First-principles data

Q: What does HSE06 on r²SCAN+rVV10 geometries give for a bilayer of MoSSe (S-Mo-Se from the bottom) on MoSSe (Se-Mo-S from the bottom) in AbA BcB stacking (under a vertical pressure of 4 GPa, sites lettered from the bottom, anions in capitals) (remark: not checked against measurements)?
A: The energy separation of the two uppermost valence bands at the K point is 121 meV and the mean on-site electrostatic potential of the top layer with respect to that of the bottom layer is -111.8 mV.